Computed values

Q: What does DFT-r2SCAN give for decohesion at a (111) layer of manganese atoms substituting for aluminum in Al (space group #225) (Mn coverage 3.63 atoms nm⁻² or 1 per 4 primitive 1×1 cells, no net cell charge, cleavage through a 2.30 Å interlayer gap) (remark: not checked against measurements)?
A: The W_sep(with Mn) − W_sep(pure) per Mn atom for rigid cleavage is 0.18 eV, the ideal cleavage strength (rigid separation) is 14.5 GPa and the change in peak cohesive stress (σ_max − σ_max,pure)/σ_max,pure is 6.5 %.